Computed values

NiAl2 (P-3m1), (11-20) surface, 7.0 Å film / DFT-PBE (remark: doubtful: it includes the strain energy of another functional's geometry) / surface energy 1.37 J/m2
Sc$_2$Te$_3$ (No. 166), 2D sheet, 2-layer / DFT (LDA) / ionization potential 5.24 eV